crystal, space group, case, functional, result
Al2Zn2Ca, Cmme, "Ge-on-Al substitution (5-fold site), substituted fraction x = 1/12", HSE06, substitution energy -0.56 eV
GaFe5, C2/m, "(100) surface, film thickness 13.8 Å", r²SCAN, surface energy 2.46 J/m2